DFT results

- potassium platinum chloride K2PtCl4 in #123, Cl vacancy diffusion, ion charge: -1, path: the easiest: r2SCAN+rVV10 on a learned potential's paths activation barrier for hopping 0.55 eV